Calculated properties

V₄MoAl (space group P4/mmm); HISS; average volume per atom: 13.6 A^3/atom